crystal & symmetry & case & method & remark & result \\
\hline
GeO & P4/nmm & - & optB86b-vdW & - & Γ-point frequency of the computational cell's topmost phonon branch 476.2 cm^-1 \\
TiSiC$_{2}$ & P3m1 & P3m1 configuration, 38% heteroatomic pairs & WC & doubtful: it includes the strain energy of another functional's geometry & ΔE relative to the P63mc configuration -33.18 meV/atom \\
InGaAs$_{2}$ (indium gallium arsenide) & Cm & Cm configuration, 61% heteroatomic pairs & r2SCAN meta-GGA & - & atomic volume 25.6 Å3/atom \\
VBiAl$_{2}$O$_{6}$ (vanadium bismuth aluminum oxide) & R3 & - & PET-OMat-S (machine-learned potential) & - & modulus of rigidity (Hill average) 78.61 GPa; VRH Young's modulus 203.4 GPa; elastic tensor component C$_{11}$ 318.2 GPa; elastic tensor component C$_{12}$ 143.1 GPa; elastic tensor component C$_{13}$ 79.24 GPa; elastic tensor component C$_{33}$ 259.7 GPa \\